First-principles data

crystal	symmetry	method	result
UO2I	Cmcm	r²SCAN+rVV10	I 5p electron count per atom (filled states) 5.1; occupied I 5p band center relative to the valence band maximum -1.60 eV
tetragonal Au4BaCa4	P4_2/n	r²SCAN	Ba 5p electron count per atom (filled states) 6.0; barium 5p band centre (filled states only, Fermi level at zero) -14.47 eV; Au 5d electron count per atom (filled states) 9.9; gold 5d band centre (filled states only, Fermi level at zero) -4.77 eV
orthorhombic Ba2GePt	Amm2	r²SCAN	Ge 4p electron count per atom (filled states) 3.8; germanium 4p band centre (filled states only, Fermi level at zero) -2.01 eV
monoclinic bismuth orthotantalate	Cm	r²SCAN	O 2p electron count per atom (filled states) 4.9; occupied O 2p band center relative to the valence band maximum -2.57 eV
tetragonal CrO4Ru	I4_1md	r²SCAN+U	Cr 3d electron count per atom (filled states) 4.0; chromium 3d band centre (filled states only, Fermi level at zero) -3.10 eV; Ru 4d electron count per atom (filled states) 5.6; ruthenium 4d band centre (filled states only, Fermi level at zero) -4.50 eV; O 2p electron count per atom (filled states) 4.9; oxygen 2p band centre (filled states only, Fermi level at zero) -4.26 eV
hexagonal InNY3	P6_3/mmc	r²SCAN	Y 4d electron count per atom (filled states) 1.8; yttrium 4d band centre (filled states only, Fermi level at zero) -2.22 eV; In 5s electron count per atom (filled states) 1.2; indium 5s band centre (filled states only, Fermi level at zero) -5.70 eV; In 5p electron count per atom (filled states) 2.7; indium 5p band centre (filled states only, Fermi level at zero) -1.58 eV
hexagonal Ni4P3Sc2	P-62m	r²SCAN	Sc 3d electron count per atom (filled states) 2.0; scandium 3d band centre (filled states only, Fermi level at zero) -2.81 eV; Ni 3d electron count per atom (filled states) 8.9; nickel 3d band centre (filled states only, Fermi level at zero) -2.46 eV; P 3p electron count per atom (filled states) 4.0; phosphorus 3p band centre (filled states only, Fermi level at zero) -4.94 eV
CaB2S3O13	P21/m	r²SCAN	B 2p electron count per atom (filled states) 1.1; occupied B 2p band center relative to the valence band maximum -7.03 eV; S 3p electron count per atom (filled states) 1.3; occupied S 3p band center relative to the valence band maximum -6.51 eV; O 2p electron count per atom (filled states) 4.9; occupied O 2p band center relative to the valence band maximum -3.09 eV
BaSr2Ca6	P-6m2	r²SCAN	Ba 5p electron count per atom (filled states) 6.0; barium 5p band centre (filled states only, Fermi level at zero) -14.34 eV
orthorhombic CaMg5Sn2	Immm	r²SCAN	Sn 5s electron count per atom (filled states) 1.8; tin 5s band centre (filled states only, Fermi level at zero) -7.70 eV; Sn 5p electron count per atom (filled states) 4.5; tin 5p band centre (filled states only, Fermi level at zero) -2.49 eV
NaLiPd2F6	R3	r²SCAN	Pd 4d electron count per atom (filled states) 8.3; occupied Pd 4d band center relative to the valence band maximum -1.65 eV; F 2p electron count per atom (filled states) 5.7; occupied F 2p band center relative to the valence band maximum -3.88 eV
tetragonal FeRhSi2Sr	I-4m2	r²SCAN	Fe 3d electron count per atom (filled states) 6.9; iron 3d band centre (filled states only, Fermi level at zero) -2.28 eV; Rh 4d electron count per atom (filled states) 8.5; rhodium 4d band centre (filled states only, Fermi level at zero) -3.26 eV; Si 3p electron count per atom (filled states) 3.1; silicon 3p band centre (filled states only, Fermi level at zero) -3.16 eV
orthorhombic AcCaRhZn	Amm2	r²SCAN	Zn 3d electron count per atom (filled states) 10; zinc 3d band centre (filled states only, Fermi level at zero) -7.34 eV
tetragonal CrNi14Si	P4/mmm	r²SCAN	Cr 3d electron count per atom (filled states) 5.1; chromium 3d band centre (filled states only, Fermi level at zero) -2.65 eV; Ni 3d electron count per atom (filled states) 8.8; nickel 3d band centre (filled states only, Fermi level at zero) -2.33 eV; Si 3p electron count per atom (filled states) 3.2; silicon 3p band centre (filled states only, Fermi level at zero) -5.14 eV
monoclinic HfK2Pu2Se6	C2/m	r²SCAN+rVV10	K 3p electron count per atom (filled states) 6.0; occupied K 3p band center relative to the valence band maximum -14.10 eV; Pu 6d electron count per atom (filled states) 2.0; Pu 5f electron count per atom (filled states) 5.3; occupied Pu 5f band center relative to the valence band maximum -0.60 eV; Hf 5d electron count per atom (filled states) 2.5
hexagonal Co3La3Sn	P6_3/m	r²SCAN	Sn 5s electron count per atom (filled states) 1.5; tin 5s band centre (filled states only, Fermi level at zero) -6.91 eV; Sn 5p electron count per atom (filled states) 2.9; tin 5p band centre (filled states only, Fermi level at zero) -1.58 eV
monoclinic Co3RhTe8	C2/m	r²SCAN+rVV10	Te 5p electron count per atom (filled states) 4.1; tellurium 5p band centre (filled states only, Fermi level at zero) -3.34 eV
orthorhombic Ge2Ni8Pt	Immm	r²SCAN	Ge 4p electron count per atom (filled states) 3.2; germanium 4p band centre (filled states only, Fermi level at zero) -4.68 eV
monoclinic CuIrNi4	C2/m	r²SCAN	Ni 3d electron count per atom (filled states) 8.8; nickel 3d band centre (filled states only, Fermi level at zero) -2.10 eV; Ir 5d electron count per atom (filled states) 8.1; iridium 5d band centre (filled states only, Fermi level at zero) -3.56 eV; Cu 3d electron count per atom (filled states) 9.7; copper 3d band centre (filled states only, Fermi level at zero) -3.09 eV
rhombohedral B6GaO18Sr6Y	R-3	r²SCAN	Y 4d electron count per atom (filled states) 1.1; occupied Y 4d band center relative to the valence band maximum -3.10 eV; Ga 4s electron count per atom (filled states) 0.5; occupied Ga 4s band center relative to the valence band maximum -6.89 eV; Ga 4p electron count per atom (filled states) 0.8; occupied Ga 4p band center relative to the valence band maximum -4.75 eV
orthorhombic HfRuTa2	Immm	r²SCAN	Hf 5d electron count per atom (filled states) 2.9; hafnium 5d band centre (filled states only, Fermi level at zero) -2.53 eV; Ta 5d electron count per atom (filled states) 4.0; tantalum 5d band centre (filled states only, Fermi level at zero) -2.14 eV; Ru 4d electron count per atom (filled states) 7.3; ruthenium 4d band centre (filled states only, Fermi level at zero) -2.91 eV
Rb4Sc3USe8	R-3m	r²SCAN+rVV10	Rb 4p electron count per atom (filled states) 6.0; rubidium 4p band centre (filled states only, Fermi level at zero) -12.65 eV; Sc 3d electron count per atom (filled states) 1.6; U 6d electron count per atom (filled states) 2.2; U 5f electron count per atom (filled states) 3.1; uranium 5f band centre (filled states only, Fermi level at zero) -0.71 eV
monoclinic Ag2Al7Zn3	P2/m	r²SCAN	Ag 4d electron count per atom (filled states) 9.8; silver 4d band centre (filled states only, Fermi level at zero) -5.82 eV; Zn 3d electron count per atom (filled states) 9.9; zinc 3d band centre (filled states only, Fermi level at zero) -7.96 eV; Al 3p electron count per atom (filled states) 2.4; aluminum 3p band centre (filled states only, Fermi level at zero) -4.13 eV
orthorhombic Cu5GePt6	Cmmm	r²SCAN	Pt 5d electron count per atom (filled states) 9.1; platinum 5d band centre (filled states only, Fermi level at zero) -3.27 eV; Cu 3d electron count per atom (filled states) 9.7; copper 3d band centre (filled states only, Fermi level at zero) -2.38 eV; Ge 4s electron count per atom (filled states) 1.4; germanium 4s band centre (filled states only, Fermi level at zero) -9.81 eV